Calculated properties

- TlAgK2I4 in P2/m, monoclinic: PET-OMat-S (machine-learned potential) lowest zone-centre optic mode frequency (negative when imaginary) -36.18 cm^-1
- Al3GaN3P in Amm2, orthorhombic, under 15 GPa pressure: hybrid DFT (HSE06) calculated minimum direct band gap 0.295 eV